{"compound": "Σ19(532) STGB with a [-111] tilt axis in bcc-Ta", "method": "r2SCAN meta-GGA", "remark": "not checked against measurements; may depend on the cell's size", "work of decohesion to relaxed, pristine free surfaces [J m⁻²]": 4.73}
{"compound": "(42-63) twin boundary in TaN of WC structure type", "method": "r2SCAN meta-GGA", "remark": "not checked against measurements; a lower structure may exist", "work of decohesion to relaxed, pristine free surfaces [J m⁻²]": 3.68}
{"compound": "Σ39 (111) twist grain boundary in fcc Ir", "method": "r2SCAN meta-GGA", "remark": "not checked against measurements", "work of decohesion to relaxed, pristine free surfaces [J m⁻²]": 4.14, "perfect-crystal cleavage energy for the planes of the boundary [J m⁻²]": 5.06}
{"compound": "the Σ9 (771)/(-5-57)[1-10] asymmetric tilt grain boundary in fcc Al", "method": "r2SCAN meta-GGA", "remark": "not checked against measurements", "work of decohesion to relaxed, pristine free surfaces [J m⁻²]": 1.51, "perfect-crystal cleavage energy for the planes of the boundary [J m⁻²]": 2.11}
{"compound": "Σ59 (7-13)[11-2] symmetric tilt grain boundary in bcc W", "method": "r2SCAN meta-GGA", "remark": "not checked against measurements", "work of decohesion to relaxed, pristine free surfaces [J m⁻²]": 5.00, "perfect-crystal cleavage energy for the planes of the boundary [J m⁻²]": 8.04}
{"compound": "the Σ27 (115)[1-10] symmetric tilt grain boundary in diamond-cubic Ge", "method": "r2SCAN meta-GGA", "remark": "not checked against measurements", "work of decohesion to relaxed, pristine free surfaces [J m⁻²]": 2.21, "perfect-crystal cleavage energy for the planes of the boundary [J m⁻²]": 2.64}
{"compound": "Σ3 (111)[1-10] symmetric tilt grain boundary in diamond-cubic C", "method": "r2SCAN meta-GGA", "remark": "not checked against measurements", "work of decohesion to relaxed, pristine free surfaces [J m⁻²]": 9.74, "perfect-crystal cleavage energy for the planes of the boundary [J m⁻²]": 9.86}
{"compound": "Σ77 (645)[11-2] symmetric tilt grain boundary in CsCl-type NiAl", "method": "r2SCAN meta-GGA", "remark": "not checked against measurements; a lower structure may exist; may depend on the cell's size", "work of decohesion to relaxed, pristine free surfaces [J m⁻²]": 3.30}
{"compound": "Σ67 (337) symmetric tilt grain boundary with a [1-10] tilt axis in fcc silver", "method": "r2SCAN meta-GGA", "remark": "not checked against measurements; a lower structure may exist; may depend on the cell's size", "work of decohesion to relaxed, pristine free surfaces [J m⁻²]": 1.73}
{"compound": "(43-71) twin boundary of hexagonal close-packed Ru", "method": "r2SCAN meta-GGA", "remark": "not checked against measurements", "work of decohesion to relaxed, pristine free surfaces [J m⁻²]": 5.32, "perfect-crystal cleavage energy for the planes of the boundary [J m⁻²]": 7.14}
{"compound": "Σ13 (31-40)[0001] STGB in AlB2-type TiB2", "method": "r2SCAN meta-GGA", "remark": "not checked against measurements", "work of decohesion to relaxed, pristine free surfaces [J m⁻²]": 5.80, "perfect-crystal cleavage energy for the planes of the boundary [J m⁻²]": 8.64}
{"compound": "the Σ37 (743)[-111] symmetric tilt grain boundary in bcc Nb", "method": "r2SCAN meta-GGA", "remark": "not checked against measurements; may depend on the cell's size", "work of decohesion to relaxed, pristine free surfaces [J m⁻²]": 4.30}
{"compound": "Σ17 (530)/[001] symmetric tilt GB in a bcc Fe bicrystal", "method": "r2SCAN meta-GGA", "remark": "not checked against measurements; r2SCAN probably overstates its magnetism", "work of decohesion to relaxed, pristine free surfaces [J m⁻²]": 3.75}
{"compound": "(120) twin boundary in monoclinic ZrO2", "method": "r2SCAN meta-GGA", "remark": "not checked against measurements", "work of decohesion to relaxed, pristine free surfaces [J m⁻²]": 2.03, "perfect-crystal cleavage energy for the planes of the boundary [J m⁻²]": 3.55}
{"compound": "the (20-21)[1-210] symmetric tilt grain boundary in hcp Hf", "method": "r2SCAN meta-GGA", "remark": "not checked against measurements", "work of decohesion to relaxed, pristine free surfaces [J m⁻²]": 3.41, "perfect-crystal cleavage energy for the planes of the boundary [J m⁻²]": 4.04}
{"compound": "[1-100](11-23) STGB of hcp Re", "method": "r2SCAN meta-GGA", "remark": "not checked against measurements", "work of decohesion to relaxed, pristine free surfaces [J m⁻²]": 5.98, "perfect-crystal cleavage energy for the planes of the boundary [J m⁻²]": 7.47}